First-principles data

Q: What does SevenNet-l3i5 (machine-learned potential) give for Nb5MoC3N3 (P3m1, trigonal) (under biaxial strain of +0.75% in the (0001) plane)?
A: The energy relative to the unstrained cell is 1.654 meV/atom and the mean in-plane stress, positive in tension is 3.231 GPa.

Q: What does PET-OMat-S (machine-learned potential) give for wurtzite CuCl (P63mc) (+1% biaxial strain in the (0001) plane)?
A: The energy relative to the unstrained cell is 0.704 meV/atom and the mean in-plane stress, positive in tension is 0.597 GPa.

Task: estimate the PET-OMat-S (machine-learned potential) result for 27R-SiC (-2.4% axial strain along [1-100] at fixed cross-section).
Answer: energy relative to the unstrained cell 9.301 meV/atom and uniaxial stress, positive in tension -12.09 GPa

Q: What does GFN1-xTB (tight binding) give for Pb6SSe3Te2 (Pm, monoclinic) (uniaxial strain ε = +3% along [001])?
A: The energy relative to the unstrained cell is 0.507 meV/atom and the uniaxial stress, positive in tension is 0.281 GPa.

Q: What does PET-MAD-S 1.6 (machine-learned potential) give for Cu12AlZnBi2 (P-6m2, hexagonal) (uniaxial strain ε = -0.8% along [11-20])?
A: The energy relative to the unstrained cell is 0.199 meV/atom and the uniaxial stress, positive in tension is -0.571 GPa.

Task: estimate the MACE-MPA-0+D3(BJ) (machine-learned potential) result for VSnS4 (P3m1, trigonal) (under biaxial strain of -1.5% in the (0001) plane).
Answer: energy relative to the unstrained cell 4.561 meV/atom and mean in-plane stress, positive in tension -2.581 GPa

Task: estimate the DFT (PBE) result for α-GeTe (R3m) (-2% biaxial strain in the (0001) plane).
Answer: energy relative to the unstrained cell 6.337 meV/atom and mean in-plane stress, positive in tension -1.785 GPa

Task: estimate the SevenNet-l3i5 (machine-learned potential) result for LiLu2Pt (Fm-3m, cubic) (+1.6% axial strain along [001] at fixed cross-section).
Answer: energy relative to the unstrained cell 1.753 meV/atom and uniaxial stress, positive in tension 1.706 GPa